Simulation summary

Q: What does HSE06 hybrid DFT give for a neutral W-on-Nb antisite (next to 8 Nb) in Nb5W [Cmmm] (24-atom cell)?
A: The density of electronic states g(E) within roughly 0.4 eV on either side of the Fermi level is 0.992 states/eV per atom.

Task: estimate the DFT-LDA result for Al-site Hg (Hg<sub>Al</sub>) (3-fold site) in D011 NiAl<sub>3</sub> (1 of 24 replaced) (remark: doubtful: it includes the strain energy of another functional's geometry).
Answer: substitution energy 0.50 eV

Task: estimate the r2SCAN+SOC result for TaWSi4 [P4/mmm].
Answer: average volume per atom 13.9 A^3/atom

Q: What does HSE06 hybrid DFT give for Sc<sub>4</sub>PdCu<sub>2</sub>Ga(10-10) [R-3m] (5.3 Å thick film)?
A: The computed band gap is 0.00 eV.

Q: What does r2SCAN meta-GGA give for Ge-site Sn (Sn<sub>Ge</sub>) in Zr<sub>4</sub>RhGe [I422] (1 of 4 replaced)?
A: The substitution energy is 1.10 eV.

Task: estimate the HSE06 hybrid DFT result for Ti<sub>3</sub>Ni<sub>4</sub> [R-3].
Answer: density of electronic states g(E) within roughly 0.4 eV on either side of the Fermi level 0.496 states/eV per atom

Task: estimate the sX-LDA result for a sheet of InRhBr<sub>6</sub> [C2] (2 monolayers).
Answer: computed band gap 3.10 eV

Q: What does DFT-LDA give for neutral antisite Sn on the Mg sublattice (Sn<sub>Mg</sub>) (next to 12 Mg) in Mg<sub>14</sub>YSn [P-6m2] (pure-element reservoirs, 32-atom supercell) (remark: doubtful: it includes the strain energy of another functional's geometry)?
A: The formation enthalpy is -0.45 eV.

Q: What does DFT (PBEsol) give for a neutral Mo vacancy (V<sub>Mo</sub>) in Ta<sub>2</sub>W<sub>3</sub>MoN<sub>6</sub> [P3m1] (48-atom simulation cell)?
A: The density of electronic states g(E) within roughly 0.4 eV on either side of the Fermi level is 0.505 states/eV per atom.

Task: estimate the r2SCAN meta-GGA result for Sc<sub>2</sub>InN<sub>3</sub>(1 0 0) [P4/nmm] (9.6 Å thick film).
Answer: average nearest-neighbour interatomic distance 2.167 Å, separation of the film's two opposite outermost atomic planes 8.124 Å and shortest nearest-neighbor distance 2.101 Å

Task: estimate the PET-MAD-S 1.6 (machine-learned potential) result for TaW<sub>5</sub>(1 0 0) [C2/m] (19.0 Å thick film).
Answer: specific surface energy 4.16 J/m^2

Q: What does AM05 give for Ru-site Pd (Pd<sub>Ru</sub>) in Ta<sub>3</sub>Ru [Pm-3n] (1 of 8 replaced) (remark: doubtful: it includes the strain energy of another functional's geometry)?
A: The substitution energy is 0.18 eV.

Task: estimate the MS0 result for a sheet of SbSe<sub>2</sub>.
Answer: E<sub>vac</sub> − E<sub>F</sub> 5.32 eV

Task: estimate the SOGGA result for Si-site B (B<sub>Si</sub>) in Cu<sub>2</sub>MnSiSe<sub>4</sub> [I-42m] (1 of 4 replaced).
Answer: total magnetic moment per cell 19 μB and largest on-site spin moment 4.175 μB

Q: What does r2SCAN meta-GGA give for Sb-site As (As<sub>Sb</sub>) (site 1 of 2) in Y<sub>8</sub>Sb<sub>3</sub>Te<sub>4</sub> [C2/m] (1 of 6 replaced)?
A: The cell length a is 12.17 Å, the b-axis length is 12.20 Å, the c lattice constant is 8.601 Å, the mean dopant–neighbour distance over the 6 closest atoms is 2.880 Å and the change in average atomic volume is -1.175 %.

Task: estimate the HSE06 hybrid DFT result for La2FeIn8 [P4/mmm] (remark: not the ground state).
Answer: density of electronic states g(E) within roughly 0.4 eV on either side of the Fermi level 0.395 states/eV per atom, spin polarisation near the Fermi level -10.00 % and largest on-site spin moment 3.094 μB

Task: estimate the r2SCAN meta-GGA result for Ge substituting for In (next to 8 Ag and 4 In) in Ag5In3 [Cmmm] (1 in 12).
Answer: cell length a 8.337 Å, b-axis length 8.548 Å, c lattice constant 4.300 Å, mean dopant–neighbour distance over the 12 closest atoms 2.999 Å and change in average atomic volume -0.555 %

Task: estimate the DFT (PBEsol) result for Ag<sub>2</sub>HgGeSe<sub>3</sub>Te(0 1 0) [Cm] (4.2 Å thick film).
Answer: VBM depth below vacuum 5.63 eV

Task: estimate the DFT (PBEsol) result for Nb<sub>4</sub>Mn<sub>5</sub>Al [P4/mmm].
Answer: density of electronic states g(E) within roughly 0.2 eV on either side of the Fermi level 0.865 states/eV per atom, spin polarisation near the Fermi level -51.32 %, Voigt–Reuss–Hill shear modulus 87.51 GPa, E<sub>Hill</sub> 231.8 GPa, C<sub>11</sub> 391.3 GPa and C<sub>12</sub> 134.0 GPa

Task: estimate the r2SCAN meta-GGA result for MgHf<sub>4</sub>Zn<sub>5</sub>(1 1 0) [P4/mmm] (6.9 Å thick film).
Answer: average nearest-neighbour interatomic distance 2.789 Å, separation of the film's two opposite outermost atomic planes 5.018 Å and shortest nearest-neighbor distance 2.734 Å

Q: What does SCAN+rVV10 give for a neutral Ga vacancy (V<sub>Ga</sub>) (site 2 of 4) in Ga<sub>4</sub>Al<sub>4</sub>As<sub>7</sub>Sb [Cm] (32-atom simulation cell)?
A: The computed energy of the lowest unoccupied state relative to the highest occupied state is 0.000 eV.

Q: What does MACE-MPA-0 (machine-learned potential) give for Ba<sub>2</sub>Mg<sub>2</sub>ScBi<sub>4</sub> [C2/m]?
A: The ΔH<sub>f</sub> is -0.68 eV atom⁻¹.

Task: estimate the r2SCAN meta-GGA result for Pt<sub>2</sub>Ni<sub>5</sub>Ga<sub>2</sub>(1 1 0) [C2/m] (13.5 Å thick film).
Answer: density of electronic states g(E) within roughly 0.2 eV on either side of the Fermi level 1.205 states/eV per atom

Q: What does DFT (PBEsol) give for Ba<sub>3</sub>Ga<sub>4</sub>Si<sub>2</sub> [C2/m] (remark: without LO-TO splitting)?
A: The highest-frequency Γ mode without LO–TO splitting is 323 cm⁻¹.

Q: What does DFT-LDA give for a neutral native Ti interstitial (Ti<sub>i</sub>) in ScTi<sub>2</sub>VO<sub>6</sub> [R3] (40-atom simulation cell)?
A: The density of electronic states g(E) within roughly 0.4 eV on either side of the Fermi level is 0.473 states/eV per atom, the spin polarisation near the Fermi level is -17.88 %, the total magnetic moment per cell is 4.437 μB and the largest on-site spin moment is 1.764 μB.

Task: estimate the MGGAC result for a neutral Hf vacancy (V<sub>Hf</sub>) (next to 3 C and 3 N) in Hf<sub>3</sub>ZrC<sub>2</sub>N<sub>2</sub> [C2/m] (32-atom simulation cell).
Answer: density of electronic states g(E) within roughly 0.4 eV on either side of the Fermi level 0.166 states/eV per atom

Q: What does r2SCAN meta-GGA give for neutral antisite Cd on the Na sublattice (Cd<sub>Na</sub>) (site 2 of 2) in Na<sub>2</sub>CdSnCl<sub>6</sub> [R3] (30-atom simulation cell)?
A: The total magnetic moment per cell is 1 μB and the largest on-site spin moment is 0.418 μB.

Q: What does optPBE-vdW give for Ti-site Sb (Sb<sub>Ti</sub>) (3-fold site) in Ti<sub>3</sub>AlC<sub>2</sub> MAX phase (1 of 24 replaced)?
A: The density of electronic states g(E) within roughly 0.4 eV on either side of the Fermi level is 0.348 states/eV per atom.

Q: What does HSE06 hybrid DFT give for the (001) surface of TiTa2Ge6 [C222] (6.7 Å film)?
A: The density of electronic states g(E) within roughly 0.2 eV on either side of the Fermi level is 0.567 states/eV per atom.

Q: What does HSE06 hybrid DFT give for the (10-11) surface of Li2ZrF6 [P-31m] (9.5 Å film)?
A: The specific surface energy is 0.34 J/m^2.

Q: What does r2SCAN meta-GGA give for O-site Cl (Cl<sub>O</sub>) (site 2 of 2) in TiSn<sub>2</sub>O<sub>6</sub> [P4<sub>2</sub>/mnm] (1 of 24 replaced)?
A: The computed maximum bandgap in the neighbourhood of the Fermi energy is 2.190 eV and the computed energy of the lowest unoccupied state relative to the highest occupied state is 0.000 eV.

Task: estimate the r2SCAN+SOC result for Ta<sub>2</sub>TiSiC<sub>4</sub>(11-20) [P3m1] (8.2 Å thick film).
Answer: density of electronic states g(E) within roughly 0.2 eV on either side of the Fermi level 0.372 states/eV per atom